orthorhombic WRh2Cu in No. 59
functional: r²SCAN
D(EF) with spin-orbit interaction: 0.42 per eV per atom
binding energy per atom relative to free atoms (SOC included): 5.65 eV/atom

hexagonal Y3AgSnS7 in No. 173
functional: HSE
calculated smallest valence-to-conduction band separation at the same k-point: 2.54 eV
calculated fundamental gap including spin–orbit effects: 2.52 eV
calculated SOC-corrected minimum direct gap: 2.53 eV

tetragonal CaLa2Rh4Sn3 in No. 115
functional: r²SCAN
average Bader charge of Ca: 1.24 e
average Bader charge of La: 1.57 e
average Bader charge of Rh: -1.08 e
average Bader charge of Sn: -0.02 e

tetragonal LaAg6Al2 in No. 123
functional: r²SCAN
number of 5d electrons per lanthanum atom in filled states: 2.2
centroid of the occupied La 5d PDOS (EF = 0): -1.92 eV
number of 4f electrons per lanthanum atom in filled states: 0.1
centroid of the occupied La 4f PDOS (EF = 0): -1.65 eV
number of 4d electrons per silver atom in filled states: 9.8
centroid of the occupied Ag 4d PDOS (EF = 0): -4.94 eV

K2IF5 in P-1
functional: r²SCAN
shortest I–F bond length: 2.03 Å
shortest K–F bond length: 2.55 Å

orthorhombic La3Pd2Ge3 in No. 63
functional: r²SCAN
mean atomic volume: 24.1 Å³ per atom

monoclinic Ag2HgGeS4 in No. 7
functional: r²SCAN
electron effective mass m*: 0.15 m_0

monoclinic K2YAcTe4 in No. 10
functional: r²SCAN shifted to the HSE06 gap + SOC
long-wavelength limit of the optical refractive index n∞: 2.41
high-frequency relative permittivity: 5.82
index of refraction at 589 nm: 2.69
long-wavelength refractive-index anisotropy: 0.150
refractive-index anisotropy at 589 nm: 0.272
optical absorption edge at 1 μm⁻¹ (direct transitions only): 2.50 eV

rhombohedral Sr2NiRh3 in No. 166
functional: r²SCAN
elastic constant C11: 159 GPa
elastic constant C12: 90.5 GPa
elastic constant C13: 75.2 GPa
elastic constant C33: 153 GPa
elastic constant C44: 40.1 GPa
elastic constant C14: 3.5 GPa

orthorhombic Cs2GaTiBr6 in No. 71
functional: r²SCAN+U+rVV10
magnetic moment: 0.00 μB per atom

monoclinic Ag2VF7 in No. 15
functional: r²SCAN shifted to the HSE06 gap
calculated blueshift of the absorption onset from the bandgap: 0.03 eV
optical absorption edge at 10 μm⁻¹ (direct transitions only): 1.45 eV
direct optical absorption coefficient α at λ = 589 nm: 17 per μm
theoretical maximum power conversion efficiency of a 0.5 μm thick solar cell from direct absorption: 32.2 %

Ra2OIF in C2/m
functional: r²SCAN+rVV10
E(VB) − E(VB−1): 0.00 eV

orthorhombic Y3CAs in No. 63
functional: r²SCAN
ΔHf: -0.95 eV/atom

YMg4Pt15 in P4/mmm
functional: r²SCAN
ΔHf: -0.70 eV/atom

monoclinic Na5Li3Ti2S8 in No. 15
functional: r²SCAN
average volume of sodium atoms by Bader partitioning: 9.6 Å³
average volume of lithium atoms by Bader partitioning: 3.7 Å³
average volume of titanium atoms by Bader partitioning: 10.1 Å³
average volume of sulfur atoms by Bader partitioning: 36.7 Å³

Sc2HfS4 in Cmmm
functional: r²SCAN
ρ × λ (worst axis): 19.5 ×10⁻¹⁶ Ω m²

Sr2CuAg in P21/m
functional: r²SCAN
shortest Cu–Ag bond length: 2.69 Å
shortest Sr–Ag bond length: 3.24 Å

tetragonal YMgSn in No. 139
functional: r²SCAN
ε′(633 nm): 7.3
imaginary dielectric function ε2(633 nm): 15

triclinic C14H21N3OS in No. 2
functional: r²SCAN
r2SCAN band gap without spin-orbit coupling: 3.97 eV

tetragonal KHgF4 in No. 140
functional: r²SCAN shifted to the HSE06 gap
calculated blueshift of the absorption onset from the bandgap: 0.02 eV
optical absorption edge at 10 μm⁻¹ (direct transitions only): 2.41 eV
direct optical absorption coefficient α at λ = 589 nm: 0.00 per μm
theoretical maximum power conversion efficiency of a 0.5 μm thick solar cell from direct absorption: 2.7 %

monoclinic MnNi4Sn in No. 12
functional: r²SCAN
magnetic moment: 0.00 μB per atom

cubic Pt3In7 in No. 229
functional: r²SCAN
D(EF) with spin-orbit interaction: 0.20 per eV per atom

orthorhombic BaSrAuGe2Si in No. 69
functional: r²SCAN
D(EF) with spin-orbit interaction: 0.16 per eV per atom

In2Se3 in P-3m1
functional: r²SCAN + SOC
SOC-induced valence-band spin splitting: 0.00 meV
linear-in-k valence-band spin-splitting parameter: 0.00 eV Å
magnitude of the conduction-band spin splitting: 0.00 meV
conduction-band spin-splitting coefficient α: 0.00 eV Å

monoclinic Fe6OF11 in No. 8
functional: r²SCAN+U
calculated bandgap: 1.19 eV

cubic LaYIn2 in No. 225
functional: r²SCAN
DOS(EF): 0.47 per eV per atom

tetragonal Ca5AgAu4 in No. 123
functional: r²SCAN
shortest Ca–Au bond length: 3.10 Å
shortest Ca–Ag bond length: 3.20 Å

cubic KMg4Mn6O15 in No. 229
functional: r²SCAN+U
CIELAB lightness: 38
CIELAB a*: 0.00
b* (CIELAB color): -14
CIELAB chroma: 14

rhombohedral Rb4Ce3InSe8 in No. 166
functional: r²SCAN+rVV10
μ_Ce: 0.97 Bohr magnetons

rhombohedral La2H4Se in No. 166
functional: r²SCAN
bulk modulus B0: 72 GPa

tetragonal Ag4SeF3 in No. 139
functional: r²SCAN
ρ × λ (worst axis): 44.2 ×10⁻¹⁶ Ω m²

rhombohedral Zr3Fe7B2 in No. 166
functional: r²SCAN
number of 4d electrons per zirconium atom in filled states: 3.1
centroid of the occupied Zr 4d PDOS (EF = 0): -2.44 eV
number of 3d electrons per iron atom in filled states: 6.7
centroid of the occupied Fe 3d PDOS (EF = 0): -2.75 eV
number of 2p electrons per boron atom in filled states: 2.8
centroid of the occupied B 2p PDOS (EF = 0): -3.91 eV